Calculated properties

compound  symmetry  case  functional  result
tetragonal Sr4PtBO3N  P4/nmm, no. 129  (112) face  r²SCAN+rVV10  work function φ 2.11 eV
tetragonal HfNbAl2  I4/mmm, no. 139  -  r²SCAN  modulus of elasticity in shear 67 GPa; modulus of elasticity in tension 173 GPa